* CoPO4·H2O [C2/c]: r2SCAN+U heat of formation -1.68 eV atom⁻¹
* Mg5Ga2 [Ibam]: r²SCAN bulk modulus 50 GPa
* Sr2Sc2Si2O [I4/mmm]: r²SCAN highest pure quadrupole resonance frequency of oxygen 0.072 MHz
* PbIn2PaCl8 [P2/m]: r2SCAN+rVV10 mean Pb Bader volume 25.0 Å³, mean In Bader volume 30.8 Å³, mean Pa Bader volume 19.8 Å³, mean Cl Bader volume 32.2 Å³
* HfPdGa2 [Cmcm]: r²SCAN hafnium 5d density of states at the Fermi energy per eV per hafnium atom 0.87, palladium 4d density of states at the Fermi energy per eV per palladium atom 0.28, gallium 4s density of states at the Fermi energy per eV per gallium atom 0.042, gallium 4p density of states at the Fermi energy per eV per gallium atom 0.19
* Hf6NiBi2 [P-62m]: r²SCAN Bi NQCC (absolute value) 18.9 MHz, highest pure quadrupole resonance frequency of bismuth 3.16 MHz
* MgPtZn2 [Pmmn]: r²SCAN bandwidth of hyperbolic dispersion 0.00 eV, mean imaginary dielectric constant ε₂ due to interband transitions at wavelengths of 800 to 2500 nm 36
* Sr3Zn3Ge2 [Cmcm]: r²SCAN shortest Zn–Ge bond length 2.50 Å, shortest Sr–Zn bond length 3.19 Å, shortest Sr–Ge bond length 3.26 Å